DFT results

Calculations on monoclinic Pt1 Te6 Ti1 V1 (Cm) with vdW-DF-cx yield a calculated band gap of 0.00 eV.
With HSE, we obtain for tetragonal Sb4 Sc5 Se1 (I4/m) (keeping the Sc5Sb4Te lattice) a calculated band gap of 0.00 eV.
Calculations on WSe3O12 (C2) (+2% uniaxial strain along [001], other dimensions held) with GGA-PBEsol yield a calculated band gap of 0.00 eV.
Calculations on C10H6In2F4N4 (C2/m) with HSE06+D3 yield a calculated band gap of 4.44 eV.
With PBEsol+DMFT, we obtain for beta-NbPt3 ((010) plane strained biaxially by -2.4%) a calculated band gap of 0.00 eV.
With LDA, we obtain for monoclinic Ge4 Se1 Te3 (Pm) (under 4 GPa pressure) (remark: doubtful: the gap is so narrow that the bands may be crossed or inverted) a calculated band gap of 0.06 eV.
With PBEsol+D3, we obtain for monoclinic C2H3CuClN (P21/m) (keeping the C2H3AuClN lattice) a calculated band gap of 3.03 eV.
Calculations on triclinic Cl3 Na1 Sn1 (P1) (keeping the AgSnCl3 lattice) with evGW0@r²SCAN yield a calculated band gap of 5.07 eV.
Calculations on trigonal N3 Sc1 Ti2 (P-3m1) (keeping the ScHf2N3 lattice) with HSE yield a calculated band gap of 0.00 eV.
With HSE, we obtain for monoclinic Au3 Co2 Cu5 Fe2 (Cm) a calculated band gap of 0.00 eV.
With HSE, we obtain for orthorhombic O3 Sn1 Sr1 (Imma) (+3.6% uniaxial deformation along [010], cell otherwise fixed) a calculated band gap of 3.06 eV. In experiments on unstrained O3 Sn1 Sr1 (orthorhombic, Pnma), the optical gap is 3.88 eV (powder, UV-Vis reflectance).
With TASK, we obtain for monoclinic Pb3 S1 Sn3 Te5 (Cm) a calculated band gap of 0.94 eV.
With WC, we obtain for tetragonal Cr2 N1 (P42/mnm) a calculated band gap of 0.00 eV. As measured, Cr2 N1 (P-31m) has a band gap of 0 eV (metallic, no gap).
Calculations on tetragonal Si2 Ti2 V1 (P4/mbm) with GGA-PBEsol yield a calculated band gap of 0.00 eV.
With HSE, we obtain for tetragonal Fe4 Ni1 Pt4 (I4/mmm) (under 8 GPa pressure) a calculated band gap of 0.00 eV.
Calculations on BaVSbO6 (P312) (on the lattice of BaTaSbO6) with DD-RSH-CAM yield a calculated band gap of 4.08 eV.